Calculated properties

Formula	Space group	System	Theory	Remark	N(E) within ~0.2 eV of E$_{F}$ [states/eV per atom]
(0001)-oriented Ta$_{2}$MoCo$_{9}$ surface	P$\bar{3}$m1, no. 164	t$_{film}$ = 18.6 Å	OFR2	-	1.055
(110)-oriented B2 VTc surface	-	t$_{film}$ = 10.6 Å	PBEsol	-	0.750
V2FeGa	Ama2	(110) surface, 9.3 Å film	r2SCAN	-	0.821
(110)-oriented InGaAsSb surface	P4mm, no. 99	t$_{film}$ = 13.4 Å	LDA	-	0.382
Sc$_{2}$InS	-	film with its surfaces parallel to the (11$\bar{2}$0) planes, ~9 Å thick, indexed on the ordered crystal's axes, outermost S replaced by Te	PBEsol	-	0.794
KRuO$_{3}$	R$\bar{3}$m, no. 166	-	TM	-	0.501
(11$\bar{2}$0)-oriented Ba$_{2}$Pt$_{2}$Al surface	R$\bar{3}$m, no. 166	t$_{film}$ = 6.5 Å	HSE06	doubtful	0.532
La$_{2}$Pd$_{6}$P	-	film with its surfaces parallel to the (0001) planes, ~11 Å thick, indexed on the ordered crystal's axes, outermost Pd replaced by Pt	r2SCAN	doubtful	0.501